## gas-phase dissociation Ga(MeCp)Me⁺ → Ga(MeCp)⁺ + CH3
ωB97M-V//ωB97X-D3(BJ) results
remark: not checked against measurements
dissociation energy at 0 K: 2.90 eV

## gas-phase dissociation Zr(NMe2)4⁺ → Zr(NMe2)3 + NMe2⁺
ωB97M-V//ωB97X-D3(BJ) results
remark: not checked against measurements; a ground state's spin is unsure; the ion is taken intact, though it has a lower isomer
dissociation energy at 0 K: 5.82 eV

## the gas-phase dissociation Zn(OEt)2⁺ → Zn(OEt) + OEt⁺ (rearranged)
ωB97M-V//ωB97X-D3(BJ) results
remark: not checked against measurements
dissociation energy at 0 K: 0.66 eV

## gas-phase dissociation Al(nPr)Cl2⁺ → Al(nPr)Cl + Cl⁺
ωB97M-V//ωB97X-D3(BJ) results
remark: not checked against measurements
dissociation energy at 0 K: 8.80 eV

## gas-phase fragmentation of the rearranged PtCl4⁺ cation to Cl⁺ and neutral PtCl3
ωB97M-V//ωB97X-D3(BJ) results
remark: not checked against measurements; a ground state's spin is unsure
dissociation energy at 0 K: 4.35 eV

## reaction FeOCl2⁺(g, rearranged) → FeOCl⁺(g) + Cl(g)
ωB97M-V//ωB97X-D3(BJ) results
remark: not checked against measurements; unsure, as CCSD(T) disagrees
dissociation energy at 0 K: 2.75 eV

## the gas-phase dissociation TiCl(NH2)3⁻ → Ti(NH2)3⁻ + Cl
ωB97M-V//ωB97X-D3(BJ) results
remark: not checked against measurements; a ground state's spin is unsure; spin-contaminated
dissociation energy at 0 K: 5.49 eV

## dissociation of CHClI⁻ into CHI and Cl⁻ in the gas phase
ωB97M-V//ωB97X-D3(BJ) results
remark: not checked against measurements; a ground state's spin is unsure
dissociation energy at 0 K: 1.81 eV

## gas-phase dissociation InMePh⁺ → InMe⁺ + Ph
ωB97M-V//ωB97X-D3(BJ) results
remark: not checked against measurements
dissociation energy at 0 K: 3.19 eV

## the gas-phase dissociation TiF4(OH2)⁺ (in loosely held pieces) → TiF3(OH2) + F⁺
ωB97M-V//ωB97X-D3(BJ) results
remark: not checked against measurements; DFT may falsely share the charge between the ion's pieces
dissociation energy at 0 K: 10.93 eV

## dissociation of ZrO2⁻ into ZrO and O⁻ in the gas phase
ωB97M-V//ωB97X-D3(BJ) results
remark: not checked against measurements; a ground state's spin is unsure; spin-contaminated
dissociation energy at 0 K: 6.47 eV

## gas-phase dissociation Te(iPr)2⁺ → Te(iPr) + iPr⁺
ωB97M-V//ωB97X-D3(BJ) results
remark: not checked against measurements; a structure keeps a stray imaginary mode
dissociation energy at 0 K: 1.82 eV

## gas-phase dissociation Ta(OEt)4⁻ → Ta(OEt)3⁻ + OEt
ωB97M-V//ωB97X-D3(BJ) results
remark: not checked against measurements; a structure keeps a stray imaginary mode
dissociation energy at 0 K: 4.92 eV

## the gas-phase dissociation GeF2Cl2⁻ → GeFCl2⁻ + F
ωB97M-V//ωB97X-D3(BJ) results
remark: not checked against measurements
dissociation energy at 0 K: 3.15 eV

## gas-phase dissociation InMe2(SH)⁺ → InMe(SH) + CH3⁺
ωB97M-V//ωB97X-D3(BJ) results
remark: not checked against measurements
dissociation energy at 0 K: 3.84 eV

## gas-phase dissociation GaCl2(OSiMe3)⁻ → GaCl2⁻ + OSiMe3
ωB97M-V//ωB97X-D3(BJ) results
remark: not checked against measurements
dissociation energy at 0 K: 2.96 eV

## the gas-phase dissociation Hf(EtCp)⁻ → Hf + EtCp⁻
ωB97M-V//ωB97X-D3(BJ) results
remark: not checked against measurements; a ground state's spin is unsure; an atom's spin-orbit lowering may be too small
dissociation energy at 0 K: 2.72 eV

## gas-phase dissociation SnH3(SiMe3)⁺ → SnH2(SiMe3) + H⁺
ωB97M-V//ωB97X-D3(BJ) results
remark: not checked against measurements
dissociation energy at 0 K: 8.36 eV

## the gas-phase dissociation SnCl(OH)3⁻ → Sn(OH)3 + Cl⁻
ωB97M-V//ωB97X-D3(BJ) results
remark: not checked against measurements
dissociation energy at 0 K: 1.76 eV

## Zn-atom loss from Zn(NH2)⁻ to give NH2⁻ in the gas phase
ωB97M-V//ωB97X-D3(BJ) results
remark: not checked against measurements
dissociation energy at 0 K: 1.55 eV

## gas-phase dissociation Ir(C5Me5)(CO)2⁻ → Ir(C5Me5)(CO)⁻ + CO
ωB97M-V//ωB97X-D3(BJ) results
remark: not checked against measurements; the ion is at best metastable; a dipole-bound anion wouldn't show in this basis
dissociation energy at 0 K: 1.38 eV

## gas-phase dissociation AlH2(NEt2)⁻ → AlH(NEt2) + H⁻
ωB97M-V//ωB97X-D3(BJ) results
remark: not checked against measurements; the ion is at best metastable
dissociation energy at 0 K: 2.83 eV

## gas-phase dissociation InMe2(OSiMe3)⁺ → InMe(OSiMe3) + CH3⁺
ωB97M-V//ωB97X-D3(BJ) results
remark: not checked against measurements
dissociation energy at 0 K: 3.89 eV

## removal of a neutral SH fragment from SiH3(SH)⁺ in vacuum to leave SiH3⁺
ωB97M-V//ωB97X-D3(BJ) results
remark: not checked against measurements
dissociation energy at 0 K: 2.08 eV

## dissociation of IrOI2⁻ into IrOI and I⁻ in the gas phase
ωB97M-V//ωB97X-D3(BJ) results
remark: not checked against measurements; a ground state's spin is unsure; spin-contaminated
dissociation energy at 0 K: 2.23 eV

## gas-phase dissociation Zr(NMe2)2(OH)⁺ → Zr(NMe2)(OH) + NMe2⁺
ωB97M-V//ωB97X-D3(BJ) results
remark: not checked against measurements; a ground state's spin is unsure; spin-contaminated; the ion is taken intact, though it has a lower isomer
dissociation energy at 0 K: 7.24 eV

## the gas-phase dissociation Ir(C5Me5)(CO)2⁻ → Ir(CO)2⁻ + C5Me5
ωB97M-V//ωB97X-D3(BJ) results
remark: not checked against measurements; the ion is at best metastable; a dipole-bound anion wouldn't show in this basis
dissociation energy at 0 K: 2.35 eV

## removal of one neutral oxygen atom from GeO(OH)⁺ in vacuum to leave Ge(OH)⁺
ωB97M-V//ωB97X-D3(BJ) results
remark: not checked against measurements
dissociation energy at 0 K: 1.40 eV

## formation of the Se(CF3)⁻ product ion from gas-phase Se(CF3)2⁻ by CF3 loss
ωB97M-V//ωB97X-D3(BJ) results
remark: not checked against measurements
dissociation energy at 0 K: 0.58 eV

## gas-phase fragmentation of VOCl2⁺ to Cl⁺ and neutral VOCl
ωB97M-V//ωB97X-D3(BJ) results
remark: not checked against measurements; unsure, as CCSD(T) disagrees
dissociation energy at 0 K: 6.77 eV

## gas-phase fragmentation of IrCl2Br2⁺ to Br⁺ and neutral IrCl2Br
ωB97M-V//ωB97X-D3(BJ) results
remark: not checked against measurements
dissociation energy at 0 K: 4.13 eV

## gas-phase dissociation Ga(allyl)Me2⁺ → GaMe2⁺ + allyl
ωB97M-V//ωB97X-D3(BJ) results
remark: not checked against measurements
dissociation energy at 0 K: 0.91 eV